Crystal, Method, Remark, "ΔG_ads (harmonic approximation, 200 °C, 10 Pa) [eV]", "ΔG_ads (harmonic approximation, 300 °C, 10 Pa) [eV]", "ΔG_ads (harmonic approximation, 400 °C, 10 Pa) [eV]"
Mo(111) with adsorbed MoOCl2, RPBE//rev-vdW-DF2, the same calculation in rev-vdW-DF2 missed its lab check on binding energies, -3.47, -3.17, -2.87